Within r²SCAN, brownmillerite barium indate (temperature: 300, grain: 5) is found to have a c-axis phonon thermal conductivity κph at room temperature (Boltzmann transport equation, r²SCAN meta-GGA) of 2.94 W/(m K).
Within r2SCAN+U, with HSE06's ε∞, SrNi4O8 (R-3m) is found to have a static k value of 10.0.
YIn₂Sn (P4/mmm) was studied in r²SCAN, where its ratio of the second-largest to the largest principal plasma energy equals 0.95, its planar-surface αs equals 26 %, its luminous transmittance in daylight (10 nm film) equals 17 %, its Q_LSP (−ε′/ε″) at 633 nm equals 0.49, its spectral reflectance at 633 nm equals 69 % and its absolute reflectance anisotropy between polarizations at 633 nm equals 4 points.
Within r2SCAN+rVV10, from the Fermi surface, BaCo₂N₂ (I4/mcm) is found to have an average plasma frequency of 2.03 eV.
Ca₆TeS₅ (C2/m) was studied in HSE, where its magnetic moment equals 0.00 μB/atom.
LiGdCl4 (I41/a) was studied in r2SCAN+rVV10, where its phonon mean free path at 50% cumulative lattice thermal conductivity at room temperature (BTE, r2SCAN) equals 23.2 nm and its four-phonon scattering rate of heat-carrying phonons normalized to their total rate at room temperature (Boltzmann equation, r2SCAN functional) equals 9.5 %.
The (131) surface of LaHg2Te (Cmcm) was studied in r2SCAN+rVV10, where its surface energy σ equals 0.66 J/m2.
Within Boltzmann equation in r2SCAN+rVV10, with Sn's mass set to 207.2, CdZnSn2As4 (I-4) (temperature: 300, mass of: Sn, mass: 207.2) is found to have a Tr(κph)/3 at room temperature from the phonon Boltzmann equation at the r2SCAN level, with one atomic species assigned a different mass of 12.34 W/(m K), a lattice thermal conductivity along the most conductive direction at room temperature (BTE, r2SCAN, atomic mass of one element changed) of 12.39 W/(m K), a smallest principal component of the lattice thermal conductivity tensor at room temperature from the Boltzmann transport equation with r²SCAN and a modified mass for one element of 12.23 W/(m K), a κL,max/κL,min at room temperature (r²SCAN, BTE, mass of one element modified) of 1.01, a r2SCAN BTE isotope-pure κph at room temperature, averaged over directions, with one element assigned a different mass of 12.85 W/(m K) and an average phonon linewidth-to-frequency ratio at room temperature from the r2SCAN Boltzmann transport equation with the mass of one element modified of 0.90 %.